Simulation summary

1. Pd3ZrGe2 (No. 26), Hf incorporated on the Zr sublattice (Hf_Zr), 1 of 4 replaced: optB88-vdW density of states within about 0.4 eV of the Fermi energy 0.552 states/eV per atom
2. Ba7Ca (Fm-3m), Li substituting for Ca, 1 in 4: r²SCAN density of states within about 0.4 eV of the Fermi energy 1.660 states/eV per atom